First-principles data

At the HSE03 level, the (100) facet of FeIr2Rh [#139] (slab thickness = 7.6 Å) shows an E_vac − EF of 4.74 eV.
According to DFT-r2SCAN, the (11-20) facet of CoPt [#160] (slab thickness = 4.0 Å) has an E_vac − EF of 4.67 eV.
According to DFT-HSE06, a (11-20) film of Sc2SnN (about 10 Å thick (on the ordered crystal's own axes)) has an E_vac − EF of 3.02 eV.
According to HISS, the (110) facet of Mg5Pd4In4 [#87] (slab thickness = 8.6 Å) has an E_vac − EF of 4.03 eV.